| formula | symmetry | functional | result | observed |
|---|---|---|---|---|
| LaHS | P63/mmc | Boltzmann equation in r2SCAN | relative coherence contribution to the lattice thermal conductivity at 300 K (BTE, r2SCAN) 0.38 %; κph anisotropy ratio (max/min, 300 K, r2SCAN-BTE) 1.30; lowest directional κL at 300 K (r2SCAN) 10.0 W/(m·K); average frequency-normalised phonon linewidth at 300 K (Boltzmann transport, r2SCAN) 0.74 %; average lattice thermal conductivity at 300 K from the Boltzmann transport equation with r2SCAN 12.03 W/(m·K) | - |
| Cd4CaTe5 | I-4m2, no. 119 | Boltzmann equation in r2SCAN+rVV10 | relative coherence contribution to the lattice thermal conductivity at 300 K (BTE, r2SCAN) 7.65 %; ratio of the largest to the smallest principal lattice thermal conductivity at 300 K in r2SCAN with van der Waals interactions 2.66; smallest principal value of the lattice thermal conductivity tensor at 300 K from r²SCAN with van der Waals interactions 0.74 W/(m·K); mode-averaged phonon linewidth normalized by frequency at 300 K in r2SCAN with van der Waals corrections 2.9 %; average lattice thermal conductivity at 300 K from the Boltzmann transport equation with r2SCAN 1.55 W/(m·K) | - |
| MgZnS2 | P-4m2 | Boltzmann equation in r2SCAN | relative coherence contribution to the lattice thermal conductivity at 300 K (BTE, r2SCAN) 0.51 %; κph anisotropy (most conductive over least conductive direction) at T = 300 K in r2SCAN 1.26; lowest directional κL at 300 K (r2SCAN) 15.1 W/(m·K); r2SCAN average phonon linewidth-to-frequency ratio at 300 K 1.0 %; average lattice thermal conductivity at 300 K from the Boltzmann transport equation with r2SCAN 17.67 W/(m·K) | - |
| Ca2AsBr | R-3m, no. 166 | Boltzmann equation in r2SCAN+rVV10 | relative coherence contribution to the lattice thermal conductivity at 300 K (BTE, r2SCAN) 4.87 %; ratio of the largest to the smallest principal lattice thermal conductivity at 300 K in r2SCAN with van der Waals interactions 1.47; smallest principal value of the lattice thermal conductivity tensor at 300 K from r²SCAN with van der Waals interactions 1.58 W/(m·K); mode-averaged phonon linewidth normalized by frequency at 300 K in r2SCAN with van der Waals corrections 2.8 %; average lattice thermal conductivity at 300 K from the Boltzmann transport equation with r2SCAN 2.07 W/(m·K) | - |
| 2H-SiC | P63mc | Boltzmann equation in r2SCAN | relative coherence contribution to the lattice thermal conductivity at 300 K (BTE, r2SCAN) 0.01 %; κph anisotropy ratio (max/min, 300 K, r2SCAN-BTE) 1.17; κ_lat along the lowest-conductivity axis (T = 300 K, BTE, r²SCAN) 428.99 W/(m·K); r2SCAN average phonon linewidth-to-frequency ratio at 300 K 0.1 %; mean phonon thermal conductivity at 300 K calculated with the r2SCAN functional 477.4 W/(m·K) | SiC (4H, P63mc): thermal conductivity = 5 W/(cm K) |
| BeZnSi2As4 | I-4 | Boltzmann equation in r2SCAN | relative coherence contribution to the lattice thermal conductivity at 300 K (BTE, r2SCAN) 0.15 %; κph anisotropy ratio (max/min, 300 K, r2SCAN-BTE) 1.12; κ_lat along the lowest-conductivity axis (T = 300 K, BTE, r²SCAN) 36.21 W/(m·K); average frequency-normalised phonon linewidth at 300 K (Boltzmann transport, r2SCAN) 0.41 %; mean phonon thermal conductivity at 300 K calculated with the r2SCAN functional 39.0 W/(m·K) | - |
| chalcopyrite CdGeP2 | I-42d | Boltzmann equation in r2SCAN+rVV10 | relative coherence contribution to the lattice thermal conductivity at 300 K (BTE, r2SCAN) 0.98 %; κph anisotropy ratio (max/min, 300 K, r2SCAN-BTE) 1.04; κ_lat along the lowest-conductivity axis (T = 300 K, BTE, r²SCAN) 13.67 W/(m·K); average frequency-normalised phonon linewidth at 300 K (Boltzmann transport, r2SCAN) 0.68 %; average lattice thermal conductivity at 300 K from the Boltzmann transport equation with r2SCAN 14.05 W/(m·K) | thermal conductivity = 0.11 W/(cm K), or 11 W/(m K) (polycrystal, 298.2 K, n-type, stoichiometric) |
| In4La4O11 | P1, no. 1 | Boltzmann equation in r2SCAN | relative coherence contribution to the lattice thermal conductivity at 300 K (BTE, r2SCAN) 31.36 %; κph anisotropy ratio (max/min, 300 K, r2SCAN-BTE) 1.13; κ_lat along the lowest-conductivity axis (T = 300 K, BTE, r²SCAN) 1.83 W/(m·K); average frequency-normalised phonon linewidth at 300 K (Boltzmann transport, r2SCAN) 5.17 %; average lattice thermal conductivity at 300 K from the Boltzmann transport equation with r2SCAN 1.94 W/(m·K) | - |
| AlGaP2 | P-4m2, no. 115 | Boltzmann equation in r2SCAN+rVV10 | relative coherence contribution to the lattice thermal conductivity at 300 K (BTE, r2SCAN) 0.09 %; κph anisotropy ratio (max/min, 300 K, r2SCAN-BTE) 1.30; κ_lat along the lowest-conductivity axis (T = 300 K, BTE, r²SCAN) 44.71 W/(m·K); mode-averaged phonon linewidth normalized by frequency at 300 K in r2SCAN with van der Waals corrections 0.5 %; average lattice thermal conductivity at 300 K from the Boltzmann transport equation with r2SCAN 53.68 W/(m·K) | - |
| BaLiSb | P6_3/mmc, no. 194 | Boltzmann equation in r2SCAN+rVV10 | relative coherence contribution to the lattice thermal conductivity at 300 K (BTE, r2SCAN) 1.28 %; κph anisotropy ratio (max/min, 300 K, r2SCAN-BTE) 1.11; κ_lat along the lowest-conductivity axis (T = 300 K, BTE, r²SCAN) 3.49 W/(m·K); average frequency-normalised phonon linewidth at 300 K (Boltzmann transport, r2SCAN) 0.79 %; direction-averaged lattice thermal conductivity κL at 300 K from dispersion-corrected r2SCAN 3.76 W/(m·K) | - |
| LuMoO4 | C2/c | Boltzmann equation in r2SCAN | relative coherence contribution to the lattice thermal conductivity at 300 K (BTE, r2SCAN) 5.46 %; average frequency-normalised phonon linewidth at 300 K (Boltzmann transport, r2SCAN) 2.15 % | - |
| pyrochlore Pt2Y2O7 | - | Boltzmann equation in r2SCAN | relative coherence contribution to the lattice thermal conductivity at 300 K (BTE, r2SCAN) 2.46 %; κph anisotropy ratio (max/min, 300 K, r2SCAN-BTE) 1.00; κ_lat along the lowest-conductivity axis (T = 300 K, BTE, r²SCAN) 21.02 W/(m·K); average frequency-normalised phonon linewidth at 300 K (Boltzmann transport, r2SCAN) 1.35 %; average lattice thermal conductivity at 300 K from the Boltzmann transport equation with r2SCAN 21.02 W/(m·K); isotropically averaged lattice contribution to the thermal conductivity for a crystallite size of 20 nm at 300 K (DFT, r2SCAN) 4.08 W/(m·K) | - |
| CuPt-ordered Ga2AsP | - | Boltzmann equation in r2SCAN+rVV10 | relative coherence contribution to the lattice thermal conductivity at 300 K (BTE, r2SCAN) 0.00 %; κph anisotropy ratio (max/min, 300 K, r2SCAN-BTE) 1.09; κ_lat along the lowest-conductivity axis (T = 300 K, BTE, r²SCAN) 40.50 W/(m·K); average frequency-normalised phonon linewidth at 300 K (Boltzmann transport, r2SCAN) 0.60 %; direction-averaged lattice thermal conductivity κL at 300 K from dispersion-corrected r2SCAN 43.0 W/(m·K) | GaP0.5As0.5 (alloy, F-43m): thermal conductivity = 0.14 W/(cm K) (polycrystal, 273 K, Te-, Se- or Si-doped, n = 2-4e18 cm-3) |
| Al2Fe3Si3 | P-1, no. 2 | Boltzmann equation in r2SCAN | relative coherence contribution to the lattice thermal conductivity at 300 K (BTE, r2SCAN) 3.53 %; κph anisotropy ratio (max/min, 300 K, r2SCAN-BTE) 1.25; κ_lat along the lowest-conductivity axis (T = 300 K, BTE, r²SCAN) 9.96 W/(m·K); average frequency-normalised phonon linewidth at 300 K (Boltzmann transport, r2SCAN) 0.76 %; average lattice thermal conductivity at 300 K from the Boltzmann transport equation with r2SCAN 11.36 W/(m·K) | - |
| Zn2SiSe4 | I-42m, no. 121 | Boltzmann equation in r2SCAN | relative coherence contribution to the lattice thermal conductivity at 300 K (BTE, r2SCAN) 1.00 %; κph anisotropy ratio (max/min, 300 K, r2SCAN-BTE) 1.54; κ_lat along the lowest-conductivity axis (T = 300 K, BTE, r²SCAN) 6.39 W/(m·K); average frequency-normalised phonon linewidth at 300 K (Boltzmann transport, r2SCAN) 1.04 %; mean phonon thermal conductivity at 300 K calculated with the r2SCAN functional 7.53 W/(m·K) | - |
| ZrSi2O6 | C2/c, no. 15 | Boltzmann equation in r2SCAN | relative coherence contribution to the lattice thermal conductivity at 300 K (BTE, r2SCAN) 3.72 %; κph anisotropy ratio (max/min, 300 K, r2SCAN-BTE) 1.64; κ_lat along the lowest-conductivity axis (T = 300 K, BTE, r²SCAN) 7.43 W/(m·K); average frequency-normalised phonon linewidth at 300 K (Boltzmann transport, r2SCAN) 1.19 %; mean phonon thermal conductivity at 300 K calculated with the r2SCAN functional 9.25 W/(m·K) | - |
| PX-phase TiPbO3 | - | Boltzmann equation in r2SCAN | relative coherence contribution to the lattice thermal conductivity at 300 K (BTE, r2SCAN) 29.00 %; κph anisotropy ratio (max/min, 300 K, r2SCAN-BTE) 2.72; κ_lat along the lowest-conductivity axis (T = 300 K, BTE, r²SCAN) 1.10 W/(m·K); average frequency-normalised phonon linewidth at 300 K (Boltzmann transport, r2SCAN) 4.80 %; mean phonon thermal conductivity at 300 K calculated with the r2SCAN functional 1.73 W/(m·K) | TiPbO3 (P4mm): thermal conductivity = 2 W/(m K) (single crystal) |
| ZnCuAgSiSe4 | I-4, no. 82 | Boltzmann equation in r2SCAN | relative coherence contribution to the lattice thermal conductivity at 300 K (BTE, r2SCAN) 8.78 %; κph anisotropy ratio (max/min, 300 K, r2SCAN-BTE) 1.39; κ_lat along the lowest-conductivity axis (T = 300 K, BTE, r²SCAN) 1.17 W/(m·K); average frequency-normalised phonon linewidth at 300 K (Boltzmann transport, r2SCAN) 3.81 %; average lattice thermal conductivity at 300 K from the Boltzmann transport equation with r2SCAN 1.48 W/(m·K) | - |
| skippenite (Bi2TeSe2) | R-3m, no. 166 | Boltzmann equation in r2SCAN+rVV10 | relative coherence contribution to the lattice thermal conductivity at 300 K (BTE, r2SCAN) 7.02 %; κph anisotropy ratio (max/min, 300 K, r2SCAN-BTE) 2.75; κ_lat along the lowest-conductivity axis (T = 300 K, BTE, r²SCAN) 0.79 W/(m·K); average frequency-normalised phonon linewidth at 300 K (Boltzmann transport, r2SCAN) 3.41 %; average lattice thermal conductivity at 300 K from the Boltzmann transport equation with r2SCAN 1.71 W/(m·K) | thermal conductivity = 1.45 W/(m K) (n-type, conductivity 8.3e4 S/m) |
| Ag2ZnSnS4 | I-42m | Boltzmann equation in r2SCAN | relative coherence contribution to the lattice thermal conductivity at 300 K (BTE, r2SCAN) 9.48 %; κph anisotropy ratio (max/min, 300 K, r2SCAN-BTE) 1.87; κ_lat along the lowest-conductivity axis (T = 300 K, BTE, r²SCAN) 0.84 W/(m·K); average frequency-normalised phonon linewidth at 300 K (Boltzmann transport, r2SCAN) 4.04 %; mean phonon thermal conductivity at 300 K calculated with the r2SCAN functional 1.33 W/(m·K) | - |
| ZnCdGe2P4 | I-4, no. 82 | Boltzmann equation in r2SCAN | relative coherence contribution to the lattice thermal conductivity at 300 K (BTE, r2SCAN) 0.42 %; κph anisotropy ratio (max/min, 300 K, r2SCAN-BTE) 1.02; κ_lat along the lowest-conductivity axis (T = 300 K, BTE, r²SCAN) 19.09 W/(m·K); average frequency-normalised phonon linewidth at 300 K (Boltzmann transport, r2SCAN) 0.67 %; average lattice thermal conductivity at 300 K from the Boltzmann transport equation with r2SCAN 19.28 W/(m·K) | - |
| Sc2Ti2O7 | C2/m | Boltzmann equation in r2SCAN | relative coherence contribution to the lattice thermal conductivity at 300 K (BTE, r2SCAN) 8.07 %; κph anisotropy ratio (max/min, 300 K, r2SCAN-BTE) 1.21; κ_lat along the lowest-conductivity axis (T = 300 K, BTE, r²SCAN) 6.42 W/(m·K); r2SCAN average phonon linewidth-to-frequency ratio at 300 K 2.9 %; average lattice thermal conductivity at 300 K from the Boltzmann transport equation with r2SCAN 6.93 W/(m·K) | - |
| CaAsP2 | P-1, no. 2 | Boltzmann equation in r2SCAN | relative coherence contribution to the lattice thermal conductivity at 300 K (BTE, r2SCAN) 2.34 %; average frequency-normalised phonon linewidth at 300 K (Boltzmann transport, r2SCAN) 1.34 % | - |
| ScNa3Br6 | P-31c, no. 163 | Boltzmann equation in r2SCAN | relative coherence contribution to the lattice thermal conductivity at 300 K (BTE, r2SCAN) 31.00 %; κph anisotropy ratio (max/min, 300 K, r2SCAN-BTE) 1.25; κ_lat along the lowest-conductivity axis (T = 300 K, BTE, r²SCAN) 0.46 W/(m·K); average frequency-normalised phonon linewidth at 300 K (Boltzmann transport, r2SCAN) 7.50 %; mean phonon thermal conductivity at 300 K calculated with the r2SCAN functional 0.50 W/(m·K) | - |